Calculated properties

interstitial C near the interface of SiO2 on 4H-SiC(1-100), 0.6 Å into the amorphous SiO2 from interface 2, bonded to 1 O + 1 Si at charge +2, bonded to 3 Si at charge -2; DFT (r2SCAN) (remark: one site in one model; includes a wider rearrangement of the stack; the same calculation in HSE06 missed its lab check); transition level above valence band of 4H-SiC (0/-1) 2.42 eV